DFT results

1. substitutional hydrogen on an oxygen site, H_O, in amorphous indium gallium magnesium oxide (In:Ga:Mg = 1:1:1), n-type limit (EF at the CBM), references ½O2 and ½H2: hybrid DFT (HSE06) (remark: a learned potential made the glass; not checked against measurements; some of its traps are shallow in r2SCAN, and may ionise in a larger cell) σ(E_f) over sites, q = -1 0.59 eV